Calculated properties

Crystal; System; Method; Remark; Result
GaEt3 adsorbed on Si(111), with one H on each top Si atom; intact molecule, surface coverage 0.87 nm^-2; r2SCAN+rVV10; not checked against measurements; Ead (negative values indicate attraction to the surface) -0.53 eV
WOF4 adsorbed on silanol-terminated α-cristobalite SiO2(101), 4.9 single (non-geminal) silanols per nm²; intact molecule, surface coverage 0.61 nm^-2; ωB97M-V//r2SCAN+rVV10; the same calculation in r2SCAN+rVV10 missed its lab check; Ead (negative values indicate attraction to the surface) -1.09 eV
atomic O adsorbed on fluorinated monoclinic HfO2(-111), with 18.3 F per nm²; coverage of 0.76 nm⁻²; ωB97M-V//r2SCAN+rVV10; "not checked against measurements; the surface is metastable, as it has a lower form; a bond of the surface opens"; "Ead (negative values indicate attraction to the surface) -1.55 eV; E_ads (vs. ½ O2) 1.12 eV"
SiPh(OMe)3 adsorbed on hydroxylated α-Al2O3(0001), with 15.3 bridging OH per nm²; intact molecule, surface coverage 0.73 nm^-2; HSE06-D3//r2SCAN+rVV10; not checked against measurements; Ead (negative values indicate attraction to the surface) -1.26 eV
Ru(C6H6)(tmm) adsorbed on Ru(0001) precovered with 12.6 O per nm²; 1.59 nm² cell, tmm: trimethylenemethane; rev-vdW-DF2; "this method missed its lab check on clean surfaces; includes a transfer of charge that depends on the cell, and is probably overstated"; adsorption energy, with more negative values meaning stronger binding -0.99 eV